Computed values

With r²SCAN, we obtain for La2MnCuAs2O2 (P-4m2) (at 300 K) a median speed of heat-carrying phonons along the lowest-κ direction of 1.9 km s⁻¹ and a median lifetime of heat-carrying phonons along the direction of lowest thermal conductivity of 37 ps.

Calculations on holes in Cu2MoSe4 (I-42m) with HSE06 + spin-orbit coupling yield a Seebeck coefficient at 300 K and a carrier concentration of 1e+18 cm⁻³ of 515 μV/K, a Seebeck coefficient at 300 K and a carrier concentration of 1e+19 cm⁻³ of 319 μV/K, a Seebeck coefficient at 300 K and a carrier concentration of 1e+20 cm⁻³ of 147 μV/K and a Seebeck coefficient at 300 K and a carrier concentration of 1e+21 cm⁻³ of 65 μV/K.

Calculations on famatinite Cu<sub>3</sub>SbS<sub>4</sub> with PBEsol + spin-orbit coupling yield a T<sub>c</sub> (μ* = 0.10) of 0.00 K and a T<sub>c</sub> (μ* = 0.16) of 0.00 K.

Calculations on hole transport in tetragonal Ba<sub>4</sub>Zr<sub>3</sub>TiO<sub>12</sub> (I4mm) with HSE06 + spin-orbit coupling yield a Seebeck coefficient at 600 K and a carrier concentration of 1e+18 cm⁻³ of 803 μV/K, a Seebeck coefficient at 600 K and a carrier concentration of 1e+19 cm⁻³ of 604 μV/K, a Seebeck coefficient at 600 K and a carrier concentration of 1e+20 cm⁻³ of 406 μV/K and a Seebeck coefficient at 600 K and a carrier concentration of 1e+21 cm⁻³ of 212 μV/K.